Task: estimate the rev-vdW-DF2 result for the elementary step *Ti(CH3CH(CH3)O)3 → *Ti(CH3CH(CH3)O)2 + *CH3CH(CH3)O over the Al-terminated Al3Ti (110) facet.
Answer: d(Ti–O) at the transition state for the bond being cleaved 2.87 angstrom, transition-state imaginary-mode wavenumber with immobile slab atoms, sign dropped 179 cm⁻¹, Bader charge on the adsorbate in the transition state (net) -1.44 e and ΔE_ZPE‡ for the forward reaction -0.03 eV

Task: estimate the rev-vdW-DF2 result for the reaction Ti(CH3CH(CH3)OH)(CH3CH(CH3)O)(NH)* → Ti(CH3CH(CH3)O)(NH)* + CH3CH(CH3)OH* on N/Ti-terminated TiN(100).
Answer: d(Ti–O) at the transition state for the bond being cleaved 3.34 angstrom, transition-state imaginary-mode wavenumber with immobile slab atoms, sign dropped 31 cm⁻¹, Bader charge on the adsorbate in the transition state (net) -0.44 e and ΔE_ZPE‡ for the forward reaction -0.02 eV